formula	space group	system	functional	RMS displacement of Sn along one axis at 298 K (r2SCAN) [Å]
monoclinic F6SnZr	P2/c	element: Sn	r2SCAN+rVV10, harmonic	0.102